Q: What does DD-r²SCANH give for CSe₂ (#136)?
A: The computed smallest direct gap is 4.489 eV.

Task: estimate the hybrid DFT (HSE06) result for AgBaHfLiS₄ (#112).
Answer: energy of formation -1.51 eV per atom